Relaxed structures from a DFT study of these cases:
- an O vacancy with added 2 F near the interface of SiO2 on Si(001) (model 2)
- an O vacancy near the interface of SiO2 on Si(001) (model 2)

They can include metastable forms and reference structures, such as a clean host or a free molecule. Learned potentials proposed many of the starting structures, and made any amorphous part.

A periodic cell (F2H6O83Si167), relaxed in r2SCAN:
258
Lattice="12.1738 0 0 0 12.1738 0 0.0833 -0.0539 29.9199" pbc="T T T"
H 12.121 8.182 0.055
Si 9.068 6.952 0.207
Si 7.024 10.748 0.536
Si 4.113 5.249 0.667
O 7.849 7.933 0.663
Si 0.934 0.407 0.814
O 8.605 5.574 0.923
H 3.525 1.236 1.115
Si 10.061 3.01 1.087
O 3.867 6.8 1.057
Si 11.163 7.756 1.091
O 2.044 11.422 1.141
Si 4.911 1.762 1.218
Si 0.025 4.098 1.216
Si 10.907 11.642 1.256
Si 7.312 8.843 1.939
O 2.986 9.099 1.884
Si 6.143 0.053 2.209
Si 8.733 4.591 2.228
Si 1.132 2.335 2.294
Si 4.736 3.76 2.371
Si 3.54 7.649 2.414
Si 9.917 1.15 2.476
Si 12.053 6.068 2.462
Si 10.99 9.655 2.464
Si 2.512 10.563 2.453
Si 6.738 4.275 3.535
Si 5.586 7.999 3.509
Si 7.925 0.662 3.632
Si 9.027 9.188 3.619
Si 4.351 11.496 3.614
Si 2.955 3.004 3.678
Si 1.795 6.675 3.702
Si 10.271 5.46 3.818
Si 0.634 10.22 3.825
Si 11.642 1.813 3.868
Si 6.128 6.126 4.902
Si 3.675 1.163 4.974
Si 7.305 2.478 4.989
Si 9.634 7.35 5.044
Si 4.935 9.713 5.017
Si 8.485 10.994 5.016
Si 2.39 4.837 5.05
Si 0.043 12.107 5.12
Si 10.969 3.656 5.154
Si 1.218 8.427 5.167
Si 4.288 5.474 6.313
Si 1.886 0.564 6.41
Si 5.484 1.828 6.351
Si 9.109 3.035 6.423
Si 7.855 6.707 6.411
Si 11.497 7.886 6.431
Si 3.099 9.089 6.403
Si 6.699 10.36 6.408
Si 10.332 11.539 6.396
Si 0.614 4.27 6.483
Si 6.09 0.013 7.743
Si 4.879 3.652 7.724
Si 3.677 7.267 7.748
Si 9.74 1.192 7.754
Si 1.247 2.398 7.767
Si 8.498 4.872 7.767
Si 12.138 6.087 7.817
Si 7.278 8.536 7.778
Si 10.931 9.729 7.776
Si 2.47 10.92 7.763
Si 7.927 0.583 9.106
Si 11.583 1.777 9.114
Si 3.06 3.028 9.122
Si 6.688 4.244 9.131
Si 1.827 6.71 9.123
Si 5.461 7.913 9.137
Si 9.11 9.131 9.135
Si 0.611 10.332 9.108
Si 4.271 11.575 9.11
Si 10.317 5.458 9.157
Si 3.653 1.191 10.505
Si 7.305 2.383 10.467
Si 10.944 3.593 10.466
Si 2.435 4.867 10.459
Si 6.096 6.092 10.484
Si 9.721 7.316 10.488
Si 1.212 8.534 10.5
Si 4.842 9.761 10.475
Si 8.534 10.963 10.506
Si 12.194 12.135 10.506
Si 5.496 1.772 11.846
Si 9.128 2.961 11.831
Si 0.599 4.236 11.795
Si 4.266 5.472 11.82
Si 6.667 10.383 11.806
Si 1.841 0.545 11.897
Si 7.912 6.726 11.856
Si 11.537 7.935 11.851
Si 3.024 9.184 11.863
Si 10.378 11.539 11.894
Si 4.929 3.631 13.148
Si 8.52 4.827 13.111
Si 12.108 6.059 13.124
Si 3.654 7.33 13.133
Si 1.246 2.43 13.159
Si 7.288 8.614 13.17
Si 9.754 1.174 13.268
Si 10.968 9.725 13.31
Si 6.037 12.12 13.26
Si 2.406 10.914 13.38
Si 1.785 6.688 14.38
Si 3.129 2.97 14.467
Si 6.742 4.265 14.515
Si 10.28 5.455 14.502
Si 5.476 7.956 14.49
Si 7.876 0.53 14.595
Si 11.632 1.874 14.565
Si 9.054 9.243 14.612
Si 4.272 11.477 14.749
Si 0.565 10.278 14.809
Si 2.64 4.923 15.616
Si 9.273 7.213 15.736
Si 7.444 2.462 15.835
Si 6.3 6.196 15.787
Si 11.06 3.738 15.944
Si 3.705 1.249 15.979
Si 1.086 8.213 16.021
Si 12.156 0.115 16.051
Si 4.828 9.544 16.119
Si 8.465 11 16.162
O 7.801 6.704 16.379
Si 4.225 5.985 17.037
Si 0.911 4.373 17.056
Si 11.158 7.437 17.107
Si 5.628 1.989 17.191
Si 9.379 2.633 17.213
Si 10.101 0.269 17.282
Si 3.178 8.165 17.289
Si 1.865 0.718 17.375
Si 6.724 9.952 17.547
F 10.903 6.036 17.887
O 5.414 3.344 18.071
F 1.06 5.654 18.082
H 2.256 11.674 18.131
O 6.094 0.851 18.245
O 11.208 8.51 18.322
Si 1.599 2.765 18.553
O 9.065 3.369 18.665
Si 4.307 4.337 18.716
O 3.011 8.503 18.889
Si 6.048 11.622 19.034
O 3.016 3.408 19.079
Si 7.27 8.379 19.335
O 8.834 7.854 19.388
O 9.691 10.266 19.436
O 6.263 7.094 19.482
Si 10.181 8.747 19.544
Si 10.426 11.709 19.482
O 4.544 11.428 19.622
O 0.538 2.832 19.785
O 12.011 11.655 19.888
O 4.883 4.92 20.111
Si 8.898 3.248 20.273
O 7.088 11.734 20.28
Si 2.957 8.323 20.498
O 7.856 2.054 20.592
H 7.043 9.185 20.558
O 9.655 0.241 20.721
Si 5.39 6.355 20.653
O 2.303 0.025 20.774
O 10.347 2.947 20.922
O 11.018 8.603 20.898
O 8.268 4.549 21.011
O 4.091 7.268 20.997
O 1.469 7.895 20.953
Si 3.647 11.291 20.956
Si 8.096 0.534 21.079
Si 11.92 2.732 21.186
O 3.26 9.746 21.184
Si 0.734 12.085 21.184
Si 12.21 7.874 21.702
O 0.138 1.283 21.792
O 11.732 6.338 21.787
O 6.313 6.016 21.948
O 4.529 11.748 22.222
O 0.182 3.828 22.274
Si 7.348 4.817 22.332
O 0.676 10.95 22.306
H 7.889 0.368 22.52
O 6.59 3.445 22.776
Si 12.034 5.256 22.934
O 0.087 8.603 23.16
O 8.25 5.253 23.612
Si 12.223 10.176 23.56
O 1.163 5.778 23.714
Si 4.587 0.022 23.767
O 4.96 1.587 23.757
O 10.717 10.737 23.785
O 10.831 5.261 23.996
Si 6.112 2.649 24.107
O 3.134 11.917 24.425
Si 9.438 4.785 24.616
O 5.706 11.399 24.604
O 9.538 3.169 24.719
O 7.324 1.843 24.836
O 8.205 10.641 24.758
O 6.322 8.881 24.943
O 0.97 10.45 24.872
O 3.241 5.215 25.027
O 5.611 6.352 24.96
Si 9.726 11.09 25.018
O 5.491 3.74 25.114
O 9.667 0.533 25.225
Si 1.655 5.398 25.19
Si 6.723 10.396 25.334
Si 8.832 1.909 25.438
Si 4.747 5.1 25.513
Si 2.386 10.962 25.487
O 0.979 3.971 25.607
Si 6.059 7.603 25.878
O 3.329 9.704 25.873
O 9.236 5.452 26.082
O 1.275 6.617 26.192
O 10.302 10.172 26.217
O 2.918 2.442 26.56
O 7.402 7.247 26.705
O 0.455 1.552 26.815
Si 1.384 2.905 26.766
O 4.877 7.913 26.937
O 2.14 11.735 26.883
O 8.773 2.228 27.02
O 6.667 10.548 26.966
O 4.734 5.173 27.13
H 3.633 2.652 27.171
Si 8.295 6.026 27.269
Si 3.741 8.997 27.28
O 12.021 8.503 27.494
Si 1.096 7.431 27.584
Si 11.123 9.87 27.566
Si 0.899 0.225 27.668
O 7.314 4.82 27.756
O 11.993 11.211 27.848
O 2.433 8.295 27.919
O 5.441 2.924 28.08
O 1.15 3.691 28.144
Si 5.781 4.516 28.156
O 5.507 0.3 28.261
O 4.417 10.061 28.313
Si 5.833 10.873 28.348
O 9.281 0.149 28.493
Si 8.878 1.718 28.533
O 9.159 6.597 28.52
O 0.928 6.28 28.731
O 9.998 9.781 28.756
Si 5.866 1.679 29.041
O 1.272 0.737 29.163
O 7.461 1.821 29.299
Si 1.318 4.788 29.296
O 9.882 2.646 29.396
O 5.504 5.127 29.619
Si 9.39 11.089 29.58
O 2.889 4.721 29.749

A periodic cell (F2H6O83Si167), relaxed in r2SCAN:
258
Lattice="12.1738 0 0 0 12.1738 0 0.0833 -0.0539 29.9199" pbc="T T T"
H 12.112 8.182 0.062
Si 9.058 6.955 0.211
Si 7.015 10.75 0.543
Si 4.098 5.249 0.675
O 7.84 7.937 0.667
Si 0.92 0.41 0.826
O 8.593 5.578 0.926
H 3.513 1.236 1.123
Si 10.047 3.012 1.093
O 3.848 6.8 1.063
Si 11.152 7.76 1.097
Si 4.899 1.763 1.226
Si 0.01 4.101 1.226
O 2.03 11.425 1.151
Si 10.895 11.646 1.266
Si 7.301 8.845 1.943
O 2.969 9.102 1.89
Si 6.131 0.054 2.217
Si 8.719 4.596 2.232
Si 1.117 2.338 2.304
Si 4.722 3.761 2.378
Si 3.525 7.652 2.419
Si 9.902 1.154 2.484
Si 12.039 6.072 2.469
Si 10.978 9.658 2.471
Si 2.498 10.566 2.462
Si 6.724 4.279 3.538
Si 5.572 8.005 3.511
Si 7.911 0.666 3.64
Si 9.015 9.193 3.625
Si 4.337 11.499 3.621
Si 2.94 3.009 3.686
Si 1.779 6.68 3.709
Si 10.255 5.465 3.823
Si 0.619 10.227 3.834
Si 11.627 1.818 3.878
Si 6.113 6.132 4.902
Si 3.659 1.167 4.98
Si 7.289 2.483 4.994
Si 9.62 7.355 5.049
Si 4.921 9.718 5.022
Si 8.473 10.999 5.022
Si 2.373 4.843 5.055
Si 0.027 12.113 5.131
Si 10.951 3.662 5.161
Si 1.204 8.433 5.173
Si 4.273 5.485 6.311
Si 1.871 0.571 6.419
Si 5.467 1.835 6.354
Si 9.092 3.041 6.43
Si 7.839 6.711 6.411
Si 11.482 7.893 6.438
Si 3.084 9.099 6.408
Si 6.686 10.366 6.412
Si 10.315 11.547 6.408
Si 0.596 4.278 6.488
Si 6.076 0.019 7.746
Si 4.861 3.665 7.72
Si 3.661 7.276 7.749
Si 9.719 1.202 7.766
Si 1.228 2.407 7.773
Si 8.48 4.88 7.771
Si 12.122 6.095 7.822
Si 7.263 8.539 7.777
Si 10.917 9.735 7.786
Si 2.456 10.928 7.773
Si 7.903 0.594 9.119
Si 11.564 1.789 9.123
Si 3.043 3.05 9.118
Si 6.666 4.253 9.13
Si 1.812 6.722 9.125
Si 5.445 7.921 9.135
Si 9.091 9.131 9.136
Si 0.598 10.341 9.119
Si 4.26 11.584 9.117
Si 10.299 5.468 9.161
Si 3.643 1.218 10.492
Si 7.274 2.399 10.476
Si 10.924 3.608 10.475
Si 2.418 4.884 10.466
Si 6.074 6.099 10.481
Si 9.705 7.323 10.496
Si 1.2 8.542 10.509
Si 4.835 9.766 10.477
Si 8.512 10.961 10.503
Si 12.176 12.146 10.514
Si 9.101 2.973 11.831
Si 0.579 4.263 11.803
Si 4.248 5.489 11.828
Si 6.654 10.387 11.819
Si 1.838 0.582 11.878
Si 5.462 1.8 11.866
Si 7.887 6.729 11.851
Si 11.521 7.949 11.86
Si 3.02 9.192 11.865
Si 10.353 11.527 11.887
Si 8.487 4.837 13.114
Si 12.09 6.081 13.147
Si 9.707 1.16 13.241
Si 1.23 2.454 13.153
Si 4.888 3.661 13.182
Si 3.648 7.341 13.151
Si 7.285 8.609 13.176
Si 10.962 9.733 13.325
Si 2.418 10.957 13.339
Si 6.011 12.136 13.258
Si 1.771 6.721 14.401
Si 11.592 1.844 14.497
Si 3.074 3.023 14.509
Si 6.722 4.274 14.539
Si 10.249 5.451 14.504
Si 5.479 7.962 14.51
Si 7.84 0.536 14.595
Si 9.048 9.207 14.628
Si 0.605 10.353 14.758
Si 4.255 11.499 14.751
Si 2.551 4.97 15.695
Si 6.312 6.209 15.818
Si 9.316 7.17 15.804
Si 7.395 2.454 15.856
Si 10.956 3.655 15.853
Si 12.134 0.146 16.017
Si 3.663 1.27 15.977
Si 1.191 8.345 15.992
Si 4.845 9.568 16.127
Si 8.444 10.998 16.139
O 7.82 6.691 16.431
F 10.907 9.625 16.905
Si 0.691 4.388 16.996
Si 11.208 8.021 17.031
Si 4.209 6.013 17.06
Si 5.571 1.983 17.205
Si 9.338 2.584 17.218
Si 10.082 0.246 17.262
Si 3.218 8.21 17.321
Si 1.807 0.802 17.361
Si 6.733 9.949 17.554
F 0.263 5.71 17.851
O 5.338 3.331 18.09
H 2.186 11.79 18.173
O 6.033 0.845 18.261
Si 1.496 2.86 18.534
O 11.155 7.827 18.646
O 9.093 3.355 18.671
Si 4.259 4.36 18.723
O 3.004 8.517 18.925
O 2.912 3.508 19.05
Si 6.015 11.603 19.028
O 9.861 10.09 19.286
Si 7.171 8.389 19.407
Si 10.461 11.586 19.419
O 6.163 7.098 19.495
O 8.703 7.838 19.624
O 4.52 11.38 19.626
Si 10.153 8.56 19.681
O 0.479 2.859 19.8
O 12.038 11.612 19.864
O 4.835 4.897 20.135
Si 8.886 3.199 20.273
O 7.058 11.688 20.272
Si 2.927 8.321 20.534
O 7.876 1.974 20.557
H 6.83 9.215 20.589
O 9.64 0.072 20.656
Si 5.331 6.334 20.68
O 2.3 -0.004 20.796
Si 8.113 0.453 21.048
O 10.31 2.883 20.967
O 8.235 4.497 20.997
O 4.022 7.228 21.042
O 1.417 7.936 20.962
Si 3.645 11.268 20.978
O 10.932 8.608 21.081
Si 11.889 2.701 21.209
O 3.267 9.726 21.239
Si 0.726 12.046 21.18
O 0.127 1.247 21.779
O 11.748 6.318 21.809
Si 12.193 7.868 21.773
O 6.293 5.991 21.947
O 4.536 11.749 22.228
O 0.145 3.791 22.307
Si 7.332 4.791 22.324
O 0.651 10.913 22.305
H 7.936 0.309 22.495
O 6.578 3.42 22.775
Si 12.027 5.231 22.956
O 0.124 8.578 23.239
O 8.246 5.233 23.593
Si 12.219 10.165 23.587
O 1.165 5.747 23.724
Si 4.583 0.017 23.776
O 4.948 1.583 23.775
O 10.709 10.717 23.801
O 10.823 5.262 24.017
Si 6.108 2.637 24.115
O 3.129 11.913 24.431
Si 9.424 4.778 24.617
O 5.7 11.395 24.615
O 9.53 3.163 24.725
O 7.322 1.828 24.837
O 8.197 10.636 24.772
O 0.958 10.478 24.894
O 3.241 5.201 25.038
O 5.607 6.348 24.967
O 6.313 8.877 24.955
Si 9.72 11.082 25.03
O 5.501 3.737 25.122
O 9.666 0.526 25.232
Si 1.656 5.384 25.204
Si 6.716 10.392 25.346
Si 8.827 1.9 25.444
Si 4.749 5.093 25.522
Si 2.383 10.969 25.503
O 0.976 3.96 25.623
Si 6.048 7.6 25.889
O 3.317 9.703 25.883
O 9.208 5.449 26.08
O 1.276 6.608 26.2
O 10.292 10.17 26.235
O 2.914 2.442 26.583
O 7.385 7.246 26.723
O 0.45 1.542 26.824
Si 1.377 2.896 26.785
O 4.861 7.907 26.943
O 2.148 11.74 26.902
O 8.763 2.222 27.024
O 6.657 10.545 26.978
O 4.734 5.169 27.138
H 3.626 2.647 27.199
Si 8.283 6.024 27.278
Si 3.729 8.994 27.29
O 12.011 8.493 27.499
Si 1.087 7.424 27.59
Si 11.119 9.864 27.579
Si 0.897 0.219 27.682
O 7.309 4.816 27.775
O 2.421 8.292 27.928
O 11.998 11.199 27.86
O 5.433 2.922 28.092
O 1.131 3.682 28.16
Si 5.775 4.514 28.17
O 5.491 0.297 28.27
O 4.408 10.055 28.324
Si 5.822 10.87 28.358
O 9.279 0.146 28.498
Si 8.87 1.714 28.539
O 9.155 6.597 28.523
O 0.916 6.275 28.737
O 9.997 9.778 28.772
Si 5.857 1.674 29.051
O 1.261 0.739 29.175
O 7.452 1.81 29.305
Si 1.304 4.784 29.307
O 9.869 2.646 29.401
O 5.492 5.128 29.629
Si 9.383 11.089 29.589
O 2.878 4.717 29.754

A periodic cell (F2H6O83Si167), relaxed in r2SCAN:
258
Lattice="12.1738 0 0 0 12.1738 0 0.0833 -0.0539 29.9199" pbc="T T T"
H 12.125 8.185 0.057
Si 9.069 6.957 0.205
Si 7.025 10.753 0.537
Si 4.109 5.253 0.669
O 7.851 7.938 0.662
Si 0.931 0.413 0.821
O 8.606 5.58 0.919
H 3.522 1.24 1.117
Si 10.057 3.014 1.088
O 3.86 6.804 1.058
Si 11.163 7.763 1.091
O 2.041 11.428 1.146
Si 4.909 1.766 1.219
Si 0.021 4.104 1.221
Si 10.905 11.649 1.261
Si 7.312 8.848 1.937
O 2.98 9.105 1.885
Si 6.142 0.057 2.211
Si 8.73 4.599 2.227
Si 1.128 2.341 2.299
Si 4.733 3.764 2.372
Si 3.536 7.655 2.414
Si 9.913 1.157 2.479
Si 12.05 6.075 2.463
Si 10.989 9.66 2.466
Si 2.508 10.569 2.457
Si 6.734 4.282 3.533
Si 5.583 8.008 3.505
Si 7.922 0.669 3.635
Si 9.025 9.196 3.62
Si 4.348 11.503 3.615
Si 2.951 3.011 3.68
Si 1.79 6.683 3.704
Si 10.266 5.468 3.818
Si 0.63 10.23 3.829
Si 11.637 1.821 3.873
Si 6.124 6.135 4.896
Si 3.67 1.17 4.975
Si 7.301 2.487 4.989
Si 2.385 4.846 5.05
Si 9.631 7.358 5.044
Si 4.932 9.721 5.017
Si 8.483 11.002 5.017
Si 0.038 12.115 5.126
Si 10.962 3.665 5.155
Si 1.215 8.437 5.168
Si 5.478 1.838 6.349
Si 4.284 5.488 6.306
Si 1.881 0.575 6.414
Si 9.102 3.045 6.425
Si 7.85 6.714 6.406
Si 11.492 7.897 6.433
Si 3.095 9.102 6.403
Si 6.696 10.369 6.407
Si 10.326 11.55 6.403
Si 0.607 4.281 6.482
Si 6.087 0.023 7.741
Si 4.872 3.668 7.715
Si 3.672 7.279 7.744
Si 9.73 1.205 7.761
Si 1.239 2.411 7.768
Si 8.491 4.883 7.766
Si 12.133 6.098 7.817
Si 7.274 8.542 7.771
Si 10.928 9.739 7.781
Si 2.467 10.931 7.768
Si 7.914 0.597 9.114
Si 11.575 1.793 9.118
Si 3.054 3.054 9.113
Si 6.677 4.256 9.125
Si 1.823 6.725 9.12
Si 5.456 7.924 9.13
Si 9.102 9.135 9.131
Si 0.609 10.345 9.114
Si 4.272 11.588 9.112
Si 10.31 5.471 9.156
Si 3.654 1.222 10.487
Si 7.285 2.402 10.471
Si 10.935 3.611 10.47
Si 2.429 4.887 10.46
Si 6.085 6.103 10.476
Si 9.716 7.326 10.491
Si 1.212 8.545 10.504
Si 4.847 9.769 10.472
Si 8.523 10.964 10.498
Si 12.187 12.15 10.509
Si 9.112 2.976 11.826
Si 0.59 4.266 11.798
Si 4.259 5.492 11.823
Si 7.898 6.732 11.846
Si 6.666 10.39 11.814
Si 1.849 0.585 11.873
Si 5.473 1.804 11.861
Si 11.532 7.952 11.855
Si 3.031 9.195 11.86
Si 10.364 11.531 11.882
Si 1.241 2.458 13.148
Si 8.499 4.841 13.11
Si 12.101 6.084 13.143
Si 3.659 7.344 13.146
Si 9.718 1.164 13.236
Si 4.899 3.664 13.178
Si 7.296 8.613 13.171
Si 10.974 9.737 13.32
Si 2.429 10.96 13.334
Si 6.022 12.139 13.253
Si 1.783 6.724 14.397
Si 11.603 1.848 14.493
Si 3.086 3.026 14.504
Si 6.733 4.278 14.534
Si 10.261 5.454 14.5
Si 5.491 7.965 14.505
Si 7.851 0.539 14.59
Si 9.059 9.21 14.623
Si 4.266 11.501 14.746
Si 0.617 10.356 14.754
Si 2.563 4.973 15.691
Si 10.967 3.658 15.849
Si 6.324 6.212 15.813
Si 9.328 7.173 15.799
Si 7.406 2.457 15.852
Si 12.145 0.15 16.012
Si 3.674 1.272 15.972
Si 1.202 8.348 15.987
Si 4.856 9.57 16.123
Si 8.456 11.001 16.134
O 7.831 6.694 16.426
F 10.92 9.629 16.903
Si 0.703 4.39 16.992
Si 11.219 8.024 17.027
Si 4.221 6.016 17.056
Si 5.583 1.985 17.201
Si 9.349 2.587 17.214
Si 10.093 0.249 17.257
Si 3.229 8.213 17.317
Si 1.819 0.804 17.355
Si 6.744 9.951 17.549
F 0.276 5.713 17.848
O 5.349 3.334 18.085
H 2.195 11.792 18.168
O 6.045 0.848 18.257
Si 1.508 2.861 18.53
O 11.163 7.828 18.642
O 9.102 3.356 18.667
Si 4.271 4.362 18.718
O 3.014 8.52 18.92
O 2.924 3.51 19.045
Si 6.027 11.605 19.023
O 9.872 10.092 19.281
Si 7.181 8.391 19.403
Si 10.472 11.588 19.414
O 6.175 7.098 19.49
O 8.713 7.842 19.623
O 4.531 11.383 19.621
Si 10.163 8.563 19.677
O 0.491 2.859 19.796
O 12.049 11.615 19.859
O 4.845 4.899 20.131
Si 8.897 3.199 20.27
O 7.07 11.689 20.266
Si 2.938 8.323 20.529
O 7.887 1.976 20.555
H 6.836 9.216 20.584
O 9.651 0.073 20.652
Si 5.343 6.335 20.675
O 2.311 -0.002 20.791
Si 8.124 0.454 21.044
O 10.322 2.883 20.961
O 8.247 4.498 20.994
O 4.035 7.231 21.036
O 1.431 7.935 20.96
Si 3.657 11.271 20.973
O 10.946 8.612 21.076
Si 11.901 2.702 21.205
O 3.278 9.729 21.234
Si 0.737 12.047 21.175
O 0.139 1.248 21.776
O 11.757 6.321 21.804
Si 12.204 7.87 21.769
O 6.304 5.992 21.942
O 4.547 11.753 22.223
O 0.155 3.793 22.301
Si 7.342 4.792 22.319
O 0.661 10.913 22.299
H 7.945 0.307 22.491
O 6.589 3.42 22.77
Si 12.037 5.233 22.951
O 0.134 8.579 23.235
O 8.255 5.234 23.59
Si 12.23 10.166 23.581
O 1.175 5.748 23.72
Si 4.593 0.019 23.771
O 4.957 1.586 23.773
O 10.719 10.719 23.795
O 10.833 5.263 24.011
Si 6.118 2.639 24.111
O 3.139 11.913 24.425
Si 9.434 4.779 24.612
O 5.711 11.398 24.61
O 9.541 3.164 24.72
O 7.332 1.829 24.832
O 8.208 10.637 24.767
O 6.323 8.88 24.949
O 0.968 10.48 24.889
O 3.25 5.196 25.033
O 5.612 6.352 24.959
Si 9.731 11.084 25.024
O 5.514 3.741 25.117
O 9.676 0.527 25.226
Si 1.666 5.385 25.199
Si 6.726 10.394 25.341
Si 8.838 1.901 25.438
Si 4.759 5.095 25.515
Si 2.393 10.97 25.498
O 0.984 3.962 25.62
Si 6.057 7.602 25.882
O 3.327 9.704 25.878
O 9.22 5.45 26.075
O 1.288 6.611 26.194
O 10.303 10.171 26.23
O 2.921 2.435 26.582
O 7.395 7.245 26.714
O 0.458 1.544 26.819
Si 1.385 2.897 26.78
O 4.872 7.91 26.938
O 2.157 11.741 26.896
O 8.774 2.224 27.019
O 6.668 10.546 26.972
O 4.745 5.172 27.132
H 3.636 2.661 27.187
Si 8.293 6.025 27.272
Si 3.739 8.996 27.285
O 12.021 8.495 27.493
Si 1.098 7.426 27.584
Si 11.129 9.866 27.573
Si 0.906 0.221 27.676
O 7.32 4.818 27.77
O 2.432 8.293 27.924
O 12.008 11.201 27.855
O 5.443 2.925 28.085
O 1.142 3.683 28.156
Si 5.785 4.516 28.164
O 5.502 0.299 28.263
O 4.418 10.057 28.318
Si 5.832 10.872 28.352
O 9.289 0.148 28.492
Si 8.88 1.716 28.533
O 9.164 6.601 28.517
O 0.924 6.276 28.731
O 10.006 9.78 28.766
Si 5.866 1.677 29.043
O 1.271 0.741 29.17
O 7.461 1.813 29.298
Si 1.314 4.786 29.301
O 9.879 2.649 29.397
O 5.502 5.13 29.623
Si 9.394 11.091 29.583
O 2.888 4.722 29.748
